Task: estimate the r²SCAN result for GeTe (R3m) (polar rhombohedral structure, in tension along [10-11], other stresses relaxed).
Answer: interatomic distance of the most elongated Ge-Te neighbor pair at 12.5% strain in tension 3.669 angstrom, interatomic distance of the most elongated Ge-Te neighbor pair at 13.8% strain in tension 3.711 angstrom, interatomic distance of the most elongated Ge-Te neighbor pair at 15% strain in tension 3.753 angstrom and interatomic distance of the most elongated Ge-Te neighbor pair at 17.5% strain in tension 3.851 angstrom